- reaction TaCp(CO)2* → TaCp(CO)* + CO* on N-terminated ε-TaN(10-11): rev-vdW-DF2 tantalum-carbon distance in the activated complex (bond being broken) 2.68 Å, absolute value of the transition-state imaginary frequency, frozen slab 64 cm^-1, net QTAIM charge on the adsorbate in the transition state -1.05 e, zero-point energy contribution to the forward activation barrier -0.01 eV